Computed values

| Formula | Space group | Functional | Remark | Energy relative to the P-1 structure [meV/atom] |
|---|---|---|---|---|
| cubic AlCu | Pm-3m, cubic | EAM (force field) | - | 71.53 |
| orthorhombic Al2O5Si | Cmcm, orthorhombic | MACE-MPA-0 (machine-learned potential) | - | 84.51 |
| rhombohedral Ba2LaO6Ru | R-3, rhombohedral | MACE-MPA-0 (machine-learned potential) | - | -0.03 |
| rhombohedral CuIr | R-3m, rhombohedral | BLYP | doubtful: it includes the strain energy of another functional's geometry | -296.9 |